First-principles data

compound & system & functional & remark & min. Ru-Ru bond distance [angstrom] & longest Ru–Ru bond length [angstrom] & d(Ru–N_ads) [angstrom] \\
\hline
bare Ru(0001) & surface Ru atom (bonded to 9 Ru, and to N of the adsorbate; 0.1 Å above the adsorbate-free surface's top heavy atom; one of 2 alike) beside the adsorbed product of the step NH2* → NH* + H* (earlier: NH2 is adsorbed alone), coverage 0.99 per nm² & r²SCAN+rVV10 & the product may have lower forms & 2.59 & 2.86 & 2.00 \\